r2SCAN predicts that hcp Ru(10-10) with one adsorbed Cl atom per cell (cut with its top layer 0.78 Å above the next, 92 Å² surface cell) has a mean Ru-Cl bond length between added atoms and the substrate of 2.39 Å.